DFT results

With PBEsol, we obtain for ZnAu$_2$SiS$_4$ in #31 a mean clamped-ion dielectric constant of 8.498 and a long-wavelength index of refraction (isotropic average) of 2.915. Calculations on InSeO3F in P21/m, #11 with r2SCAN+D3(BJ)-ATM yield a mean clamped-ion dielectric constant of 3.096 and a long-wavelength index of refraction (isotropic average) of 1.760.